* non-crystalline In–Ga–Zn oxide with [In]:[Ga]:[Zn] = 3:1:2, In atom (bonded to 6 O; 3.43 Å from the defect) at interstitial H (charge -1; as H on metal; nearest metals Zn at 1.7 Å, In at 1.9 Å, Ga at 2.4 Å, Zn at 3.2 Å and In at 3.3 Å): DFT (r2SCAN) (remark: such values missed their lab check, which had only other elements; a learned potential made the glass; usually not the lowest form at this charge) quadrupole coupling C_Q of ¹¹⁵In 173 MHz, field-gradient asymmetry η 0.05
* a-In-Zn-O (cation ratio In:Zn = 1:1), In atom (with a share of the trapped electrons; neighbours O at 2.18, 2.23, 2.25 and 2.60 Å; nearest metal In at 3.07 Å; 1.58 Å from the defect) at an O vacancy holding one H (charge -1; as H on metal; the missing O was bonded to 2 In and 1 Zn; nearest metals In at 1.6 Å, In at 1.8 Å, Zn at 2.3 Å, In at 3.2 Å and In at 3.3 Å): DFT (r2SCAN) (remark: such values missed their lab check, which had only other elements; a learned potential made the glass; the structure isn't a minimum in HSE06; it may ionize in a larger cell; metals trap two of the electrons, and in HSE06 such forms are almost never as stable as charge +1) quadrupole coupling C_Q of ¹¹⁵In -252 MHz, field-gradient asymmetry η 0.58
* a-InGaZnO4 (cooling rate 270 K/ps), In atom (bonded to 5 O; 3.50 Å from the defect) at interstitial H (charge -1; as H on metal; nearest metals Ga at 1.8 Å, Zn at 1.8 Å, Zn at 2.0 Å, Ga at 2.7 Å and In at 3.5 Å): LAK on r²SCAN geometries (remark: such values missed their lab check, which had only other elements; a learned potential made the glass; usually not the lowest form at this charge) quadrupole coupling C_Q of ¹¹⁵In 152 MHz
* amorphous In2O3, In atom (bonded to 7 O; 3.59 Å from the defect) at an O vacancy (charge 0; the missing O was bonded to 3 In; nearest metals In at 1.5 Å, In at 1.8 Å, In at 3.0 Å, In at 3.6 Å and In at 3.7 Å): LAK on r²SCAN geometries (remark: such values missed their lab check, which had only other elements; a learned potential made the glass) quadrupole coupling C_Q of ¹¹⁵In -115 MHz